{"formula": "niobium vanadium selenide (NbV₂Se₆)", "sg": "C2/m", "xc": "r2SCAN + spin-orbit coupling", "MAE per unit volume [MJ/m³]": 0.25, "magnetic anisotropy energy (MAE) [meV per magnetic atom]": 0.15}
{"formula": "Cr-Ni-Pt compound CrNi₅Pt₂", "sg": "Pbam", "xc": "DFT (r2SCAN)", "distance between the nearest nickel and platinum atoms [Å]": 2.55, "dNN(Ni–Ni) [Å]": 2.57, "distance between the nearest chromium and nickel atoms [Å]": 2.58}